Simulation summary

Calculations on ordered Cd₀.₅Zn₀.₅Sc₂O₄ (F4̄3m) with GGA-PBEsol yield a bulk modulus of 157 GPa.
Calculations on Nb1 Pt4 V3 (I4/mmm) with r²SCAN+rVV10 yield a N(E) within ~0.2 eV of EF of 0.599 states/eV per atom.